## YSbS3 (space group Pnma, no. 62)
HSE06+D3 results
formation energy per atom: -1.34 eV/atom